Calculations on Fe6Co4NiPd (C2/m) with r2SCAN (remark: doubtful: it relaxed to a cell whose proportions differ from the given one's by over 8%) yield a N(E) within ~0.4 eV of EF of 0.756 states/eV per atom, a spin polarization around the Fermi energy of -64.28 % and a largest atomic spin magnetic moment of 3.143 Bohr magnetons.

Calculations on Pt4Ni6LiAu (#139) (keeping the Pt4Pd6LiAu lattice) with vdW-DF yield a N(E) within ~0.4 eV of EF of 1.433 states/eV per atom, a spin polarization around the Fermi energy of -51.46 % and a largest atomic spin magnetic moment of 0.752 Bohr magnetons.

With HSE06, we obtain for NbV2Al3 (#12) a N(E) within ~0.4 eV of EF of 0.462 states/eV per atom, a shear modulus (VRH average) of 62.09 GPa, a VRH-averaged elastic modulus E of 164.4 GPa, a Γ-point frequency of the computational cell's topmost phonon branch of 373.4 cm^-1, a formation energy referenced to the Cmmm phases of VAl and NbAl of 2.949 meV atom⁻¹ and a VRH Poisson's ratio of 0.324.

Calculations on rutile VO2 (P42/mnm) with PBEsol+SOC yield a N(E) within ~0.4 eV of EF of 0.564 states/eV per atom, a largest atomic spin magnetic moment of 1.021 Bohr magnetons and a largest magnitude of the atomic orbital moment μL of 0.022 Bohr magnetons.